[r2SCAN] gallium nitride, boron–manganese defect pair (B_Ga–Mn_Ga), charge 0, C1 symmetry, local vibrational mode: the 8th highest of 9, in a phonon gap: share of the mode's kinetic energy (on an N 1.62 Å from the defect's B) = 0.28, share of the mode's kinetic energy (on the defect's B) = 0.16, share of the mode's kinetic energy (on an N 1.68 Å from the defect's B) = 0.09, share of the mode's kinetic energy (on a nearby N, the higher in share of 2 such) = 0.09, share of the mode's kinetic energy (on an N 1.66 Å from the defect's B) = 0.06, share of the mode's kinetic energy (on a nearby N, the lower in share of 2 such) = 0.06
[rev-vdW-DF2] bilayer of PtSSe (Se-Pt-S from the bottom) on PtSSe (S-Pt-Se from the bottom) in AbC AcB stacking, bottom-up stacking notation, uppercase anions (remark: not checked against measurements): electrostatic potential step (vacuum above minus below) = 83.9 mV, interlayer shear mode of rigid layers = 18.2 cm-1, interlayer breathing mode of rigid layers = 26.9 cm-1, mean electrostatic potential at the upper layer's atoms minus the lower's = 73.8 mV
[a mean-field microkinetic model on r2SCAN+rVV10//rev-vdW-DF2 (worse than guessing on published processes)] Ni(tmeda)Cl₂/Al(C₂H₅)₃ thermal ALD of Ni₂Al₃ on Al-terminated Ni₂Al₃(101̄1), doses: 10 Pa for 2 s then 100 Pa for 10 s, with 5 s purges, tmeda: tetramethylethylenediamine (remark: this model missed its lab check; the precursor already loosens a ligand as it lands; the model has no sink for the precursor's carbon, so any that stays limits growth; the precursor may be bound too weakly, as this method favours another spin; saturation is unsure, as dense layers rebuild the surface; self-limited growth, with solid C favoured; the amount may depend on the film's assumed reach): net Al growth per cycle (200 °C) = 6.0 atoms/nm², net Ni growth per cycle (200 °C) = 4.7 atoms/nm²
[DD-PBE0 on HSE06 geometries] cubic yttria, zirconium–zirconium defect pair (Zr_Y–Zr_Y), charge -1, spin 1/2, on the Y site with 6 O at a mean 2.28 Å and the Y site with 6 O at a mean 2.28 Å, about C1 symmetry, nucleus: Zr with 6 O at 2.16 to 2.26 Å, part of the defect and with the most spin (remark: not checked against measurements): quadrupole coupling eQVzz/h of ⁹¹Zr = -33.1 MHz